Simulation summary

Mn on Al's site in wurtzite AlN [P63mc] was studied in r2SCAN with HSE06 band edges (remark: this method missed its lab check), where its most positive thermodynamically stable charge state equals 2 e and its minimum stable charge q_min equals -1 e. The H interstitial in zinc-blende InAs was studied in DD-RSH-CAM (remark: this method missed its lab check), where its most positive thermodynamically stable charge state equals 1 e and its minimum stable charge q_min equals 0.00 e.